* Na(110) on a FeNi(100) substrate: r2SCAN+rVV10 work of separation W<sub>sep</sub> 1.65 J/m^2, shortest interatomic distance across the interface 2.80 Å, contact potential difference -1.51 eV
* AlF<sub>3</sub>(10-11)/WSe<sub>2</sub>(0001) heterostructure: r2SCAN+rVV10 with HSE06 band edges valence band lineup (AlF<sub>3</sub> measured from WSe<sub>2</sub>) -8.76 eV, conduction band lineup (AlF<sub>3</sub> measured from WSe<sub>2</sub>) 0.569 eV
* WO<sub>3</sub>(001)/K<sub>3</sub>OI(100) heterostructure: r2SCAN+rVV10 with HSE06 band edges valence band lineup (WO<sub>3</sub> measured from K<sub>3</sub>OI) -1.71 eV, conduction band lineup (WO<sub>3</sub> measured from K<sub>3</sub>OI) -2.40 eV
* KTa<sub>0.5</sub>Sb<sub>0.5</sub>O<sub>3</sub>/Sr<sub>0.5</sub>Pb<sub>0.5</sub>TiO<sub>3</sub> heterojunction (substrate: KTa<sub>0.5</sub>Sb<sub>0.5</sub>O<sub>3</sub>(001)): a dielectric-dependent hybrid with spin–orbit coupling valence band lineup (KTa<sub>0.5</sub>Sb<sub>0.5</sub>O<sub>3</sub> measured from Sr<sub>0.5</sub>Pb<sub>0.5</sub>TiO<sub>3</sub>) -1.41 eV, calculated band gap of KTa<sub>0.5</sub>Sb<sub>0.5</sub>O<sub>3</sub> 5.05 eV, calculated band gap of Sr<sub>0.5</sub>Pb<sub>0.5</sub>TiO<sub>3</sub> 2.70 eV
* δ-NbN(100) on a Pr<sub>2</sub>O<sub>2</sub>Te(101) substrate: r2SCAN+rVV10 (remark: this method failed a lab check: work of separation) work of separation W<sub>sep</sub> 1.05 J/m^2
* SnGe [F-43m]: DFT (r2SCAN) heat of formation 0.0 eV atom⁻¹
* P4/nmm AcOCl(001) on Pm-3m BaSnO3(100): r2SCAN+rVV10 with HSE06 band edges valence band lineup (AcOCl measured from BaSnO<sub>3</sub>) -1.65 eV, conduction band lineup (AcOCl measured from BaSnO<sub>3</sub>) 1.45 eV
* BaSnO<sub>3</sub>/LaLuO<sub>3</sub> heterojunction (substrate: Ba<sub>0.5</sub>Sr<sub>0.5</sub>ZrO<sub>3</sub>(001)): a dielectric-dependent hybrid with spin–orbit coupling (remark: this method failed a lab check: barrier for electrons) conduction band lineup (LaLuO<sub>3</sub> measured from BaSnO<sub>3</sub>) 4.52 eV